DFT results

crystal, space group, system, theory, remark, substitution energy [eV]
magnesium orthosilicate, Cmc2₁, "Rh_Si, on 1 of 6 sublattice sites", hybrid DFT (HSE06), doubtful: it includes the strain energy of another functional's geometry, 6.09
Cr₄AuGeC₂, P6̄m2, "Co_Cr (site 2 of 2), on 1 of 16 sublattice sites", DFT (r2SCAN), "doubtful: the cells may be in different spin or electronic states, so their differences needn't come from the stated change", -2.75
In₃GaAs₄, Pmm2, "Si_In (site 2 of 2), on 1 of 12 sublattice sites", r2SCAN+rVV10+SOC, doubtful: it includes the strain energy of another functional's geometry, 1.51
Ru3CuAl6, C2, "Fe substituting for Cu, 1 in 4", SevenNet-0 (machine-learned potential), -, -0.15
Ta₂Te₃, -, "I_Te (site 1 of 3) in a sheet, on 1 of 18 sublattice sites", MACE-MPA-0 (machine-learned potential), -, 0.49
CuFeSb, R3̄m, "Pd_Cu (6-fold site), on 1 of 8 sublattice sites", PET-OMat-S (machine-learned potential), -, -0.14
ZrTi₆Sn₄, C2/m, "Sb_Sn (12-fold site), on 1 of 12 sublattice sites", r2SCAN+SOC, doubtful: it includes the strain energy of another functional's geometry, -0.46
CaH4SeO6, C2/c, "S substituting for O (next to 2 H and 1 Se), 1 in 12", DFT (PBEsol), -, 2.32
magnesium silicide, Pnma, "Ag_Mg (12-fold site), on 1 of 16 sublattice sites", OFR2, doubtful: it includes the strain energy of another functional's geometry, 0.27
tritin tetroxide, P2₁/c, "Se_Sn (6-fold site), on 1 of 12 sublattice sites", r2SCAN+rVV10, -, 5.31
CdAl₄As₄Se, R3m, "Ge_As (site 1 of 4), on 1 of 16 sublattice sites", DFT (r2SCAN), -, 2.07
tin(II) sulfide, P4/m, "Te_S (site 1 of 2), on 1 of 16 sublattice sites", r2SCAN+rVV10, doubtful: it includes the strain energy of another functional's geometry, 0.66
Fe₂Co₅Ge, Pbam, "Sb_Ge, on 1 of 4 sublattice sites", DFT (r2SCAN), -, 0.97
MgNi₄Ga₃, R3̄m, "In_Ga (8-fold site), on 1 of 12 sublattice sites", DFT (r2SCAN), -, 0.84
In2BiSbTe4, P2/m, "I substituting for Te (next to 2 Bi, 3 In and 1 Sb), 1 in 16", DFT (PBEsol), doubtful, 0.08
CuBSSe, I2₁2₁2₁, "Al_B, on 1 of 10 sublattice sites", DFT (PBEsol), -, -1.33
CaMg₅Ga₂, Immm, "Ge_Ga, on 1 of 6 sublattice sites", DFT (r2SCAN), -, -0.29
disilicon carbide, I4₁/amd, "Ge_C, on 1 of 10 sublattice sites", SevenNet-l3i5 (machine-learned potential), doubtful: it relaxed to a cell whose proportions differ from the given one's by over 8%, 1.22
Mo₅Sb₄, I4/m, "Si_Sb, on 1 of 12 sublattice sites", r2SCAN+rVV10+SOC, doubtful: it includes the strain energy of another functional's geometry, -0.51
Cu₁₇In₂, R3̄m, "Ge_In, on 1 of 4 sublattice sites", DFT (r2SCAN), -, 1.17
TiAl3-type TaPd₃, -, "Zn_Pd (site 1 of 2), on 1 of 27 sublattice sites", MACE-MPA-0 (machine-learned potential), -, 0.45
Rh₂Al₅, P6₃/mmc, "Ge_Al (next to 6 Al and 6 Rh), on 1 of 20 sublattice sites", MACE-MPA-0 (machine-learned potential), -, 1.14
La3Pd4, R-3, "Ba substituting for La, 1 in 12", PET-OMAD-S (machine-learned potential), -, 1.18
Ba₃MoO₆, C2/m, "Sr_Ba (6-fold site), on 1 of 12 sublattice sites", WC, doubtful: it includes the strain energy of another functional's geometry, -0.75
delta-tungsten mononitride, P6̄m2, "Zr_W, on 1 of 18 sublattice sites", r2SCAN-L, doubtful: it includes the strain energy of another functional's geometry, -3.67
MgAl₂Se₄, P4̄2m, "P_Se, on 1 of 16 sublattice sites", r2SCAN+D4, doubtful: it includes the strain energy of another functional's geometry, 2.07
SnGe₈Si₃, P1, "Al_Ge (site 6 of 8), on 1 of 16 sublattice sites", DFT (LDA), doubtful: it includes the strain energy of another functional's geometry, 0.46
Y₂Ni₃ZnGe₄, P4̄m2, "Al_Zn, on 1 of 4 sublattice sites", DFT (PBEsol), -, -0.25
Na₅Li₃, Im3̄m, "Mg_Na (next to 8 Na), on 1 of 20 sublattice sites", DFT (PBEsol), doubtful, 0.32
RbK2TlCl4, P2/m, "S substituting for Cl (next to 3 K, 1 Rb and 2 Tl), 1 in 16", DFT (PBEsol), -, 2.96
Pb₇SnSe₃Te₅, P1, "Sb_Pb (site 2 of 7), on 1 of 14 sublattice sites", DFT (r2SCAN), -, 1.70
In₄Al₃Sb₇, Cm, "Ge_Sb (site 5 of 7), on 1 of 21 sublattice sites", DFT (PBEsol), doubtful, 0.57